Simulation summary

DFT (PBE) run on MoSiAs (P4/nmm) finished: formation enthalpy = -0.26 eV per atom
DFT (PBE) run on Mn-Fe-Co compound MnFeCo (I4mm) (remark: doubtful) finished: formation enthalpy = 0.06 eV per atom
DFT (PBE) run on AlGaNP (Pc) finished: formation enthalpy = -0.43 eV per atom
DFT (PBEsol) run on ruthenium cobalt silicide (RuCoSi) (Pm) finished: formation enthalpy = -0.46 eV per atom
rVV10 run on Pt2Si3C3Sn2 (P3m1) finished: formation enthalpy = 0.10 eV per atom
DFT (PBEsol) run on Ba2Ag2PSb (P-6m2) finished: formation enthalpy = -0.76 eV per atom
r2SCAN meta-GGA run on Sc3AlN4 (C2/m) finished: formation enthalpy = -1.94 eV per atom
DFT-LDA run on In2Ga2Se3Te (P3m1) (remark: doubtful: it includes the strain energy of another functional's geometry) finished: formation enthalpy = -0.42 eV per atom